Computed values

crystal; space group; case; theory; result
L12 Fe3Ni(111); Pm-3m, no. 221; 4.0 Å thick film; r²SCAN; work function Φ 4.83 eV
Tl2PtCl6(111); Fm-3m, no. 225; 5.6 Å thick film; PBEsol; E_surf 0.06 J m-2